Q: What does RPBE//rev-vdW-DF2 give for SiHCl₃ on Si-terminated C54 TiSi₂(111) with a preadsorbed iodine density of 5.9 × 10¹⁴ atoms/cm² (A = 1.36 nm²) (remark: the same calculation in rev-vdW-DF2 missed its lab check on clean surfaces; a pose with a barely broken bond is lower; an adsorbed state may be short-lived; the layer has a lower arrangement that the search missed)?
A: The change in adsorption energy from the clean surface (positive if weaker) is 0.20 eV.

Task: estimate the optB88-vdW//rev-vdW-DF2 result for Ni(cyclo[C(CHCH3)CHCHCHCH])(EtCp) adsorbed on Ni/Si-terminated NiSi(111) precovered with 1.3 (EtCp) per nm² (1.54 nm² cell) (remark: the same calculation in rev-vdW-DF2 missed its lab check on clean surfaces; an adsorbed state may be short-lived).
Answer: change in adsorption energy from the clean surface (positive if weaker) 0.42 eV

Q: What does rev-vdW-DF2 give for Co(iPr-dad)2 adsorbed on Si-terminated CoSi2(111) precovered with 16.1 Si per nm² (1.49 nm² cell, iPr-dad: 1,4-diisopropyl-1,4-diazabutadiene) (remark: this method missed its lab check on clean surfaces; it binds differently on the clean surface)?
A: The change in adsorption energy from the clean surface (positive if weaker) is -0.10 eV.

Task: estimate the rev-vdW-DF2 result for MoH2Cp2 adsorbed on Si-terminated tetragonal MoSi2(112) precovered with 3.0 (Cp) per nm² (A = 1.65 nm²) (remark: this method missed its lab check on clean surfaces; an adsorbed state may be short-lived; the search may have missed a lower arrangement of the layer; it binds differently on the clean surface).
Answer: change in adsorption energy from the clean surface (positive if weaker) 0.44 eV